Task: estimate the HSE06 result for a (100)-oriented CoNi3Cu2 surface [Pmn21] (7.4 Å slab).
Answer: magnetic moment per atom 0.74 μB/atom

Q: What does PBEsol give for MgRh3Zn2O8 [R-3m]?
A: The N(E) within ~0.4 eV of EF is 0.462 states/eV per atom.